Calculated properties

With r²SCAN, we obtain for an O atom (bonded to 2 In and 2 Zn; to 1 In and 2 Zn without the defect; 3.51 Å from the defect) at interstitial H (charge -1; as a hydroxyl; nearest metals Zn at 2.5 Å, Zn at 2.7 Å, In at 2.7 Å, In at 3.0 Å and In at 3.0 Å) in amorphous In-Zn oxide (In:Zn = 2:1) (remark: not checked against measurements; a learned potential made the glass; the structure isn't a minimum in HSE06; it may ionize in a larger cell; metals trap two of the electrons, and in HSE06 such forms are almost never as stable as charge +1; includes a lasting rearrangement of the glass; without the cell's charged background, about 0.2 eV higher per unit of positive charge; with the core hole its sign may differ) an initial-state O 1s core-level binding energy shift relative to the O average in the defect-free film of 0.04 eV and an initial-state oxygen 1s core-electron binding energy minus that of the same atom without the defect of 0.30 eV.
Calculations on gaseous ScH(NEtMe) (name: (ethylmethylamido)hydridoscandium) with ωB97M-V//ωB97X-D3(BJ) (remark: not checked against measurements) yield an IE_ad of 5.56 eV.
Calculations on near-interfacial oxygen vacancy in the SiO2/Si(110) system (within a-SiO2, 2.6 Å beyond interface 2, first shell of 2 Si) with HISS (remark: one site in one model; one charge is only metastable; the carrier is trapped on other atoms nearby; its rebonding leaves an atom further out short of a bond; the same calculation in HSE06 missed its lab check) yield a +1/0 CTL with respect to the VBM of Si of -0.82 eV.
With r2SCAN on HSE06 geometries, we obtain for Hf on Al's site in wurtzite AlN (P63mc) (charge -1, spin 1, about Cs symmetry, nucleus: Al with 4 N at 1.81 to 1.90 Å, 3.24 Å from the atom with the most spin, mean of 2 alike) (remark: the ground state is unsure) a N↑ − N↓ in the atom's Voronoi cell of 0.020 electrons.
Calculations on a slab model of the orthorhombic Pca21 HfO2 (001) surface (free-standing, 6 cation layers) (polar c axis, 1×2 cell, 2 OH⁻ on the P+ face and 2 H⁺ on the P− face, 1 Be_Hf + 1 V_O per 52 Å² cell, Be in the outermost cation layer of the P− face) with LDA on r2SCAN+rVV10 geometries (remark: the same calculation in r2SCAN+rVV10 missed its lab check; includes a lasting rearrangement of the host; includes a rearrangement of a face with the dopants in the middle) yield an E_seg(Be) vs. slab center, negative means segregation is favored of -1.416 eV per Be.
Calculations on interstitial Ge (Ge_i) diffusion in Ta4N3 (I4/mmm, tetragonal) (vacancy-ordered rock-salt structure) with r²SCAN yield a Bader charge on Ge in the most stable configuration of -1.13 e, a magnetic moment of Ge in the lowest-energy state of 0 Bohr magnetons, a ground-state relaxation volume of 15.5 Å³, a shortest Ge-Ta distance in the lowest-energy state of 2.38 Å and a shortest Ge-N distance in the lowest-energy state of 3.03 Å.
With HSE, we obtain for O-deficient site (V_O) with 2 H added, close to the a-Al2O3/a-SiO2 interface (d_int = 0.5 Å (in a-SiO2, from interface #1)) (remark: one site in one model; the passivant doesn't stay bonded at the defect) a net spin polarization N↑ − N↓ in charge state +1 of 1 Bohr magnetons and a largest atomic Hirshfeld spin population, on Si, charge state +1 of 0.52 Bohr magnetons.
Calculations on Ag_i in amorphous In2O3 (charge state +2, averaged over cells) with PBEsol on r2SCAN geometries (remark: not checked against measurements; a learned potential made the glass; charge or spin leaves the guest in some cells) yield a barrier to diffuse 10 Å from its lowest-energy site of 2.50 eV.
With LAK on r2SCAN geometries, we obtain for a Ga atom (bonded to 4 O; to 5 O without the defect; 2.05 Å from the defect) at an O vacancy (charge 0; the missing O was bonded to 3 Ga; nearest metals Ga at 2.1 Å, Ga at 2.1 Å, Ga at 2.3 Å, Ga at 3.0 Å and Ga at 3.2 Å) in amorphous Ga2O3 (remark: such values missed their lab check; a learned potential made the glass) a ⁷¹Ga QCC (C_Q) of -14.9 MHz.
Calculations on diffusion of the substitutional Pd–V_Ni complex along the [1-10]-axis Σ3 (112) symmetric tilt grain boundary of NiAl (CsCl type) with GGA-PBEsol (remark: not checked against measurements) yield a point-defect segregation energy from bulk NiAl (negative if exothermic) of -0.28 eV.
With RPBE//rev-vdW-DF2, we obtain for SiH2Cl2 on Ni-terminated δ-Ni2Si(100) (b < a < c setting) with 13.4 Si nm⁻² preadsorbed (slab area 1.05 × 10⁻¹⁴ cm² per cell) (remark: the same calculation in rev-vdW-DF2 missed its lab check on clean surfaces; it may split as it lands; it binds differently on the clean surface) a change in adsorption energy relative to the clean surface (positive = weaker binding) of 1.27 eV.
With HSE06-D3(BJ)//r2SCAN+rVV10, we obtain for the reaction BCl3 → BCl2* + Cl* (dissociative adsorption) on clean alpha-Al2O3 (0001) (slab model with a 1.37 nm² lateral cell) (remark: not checked against measurements) a pre-reaction adsorption energy, negative when bound of -2.13 eV.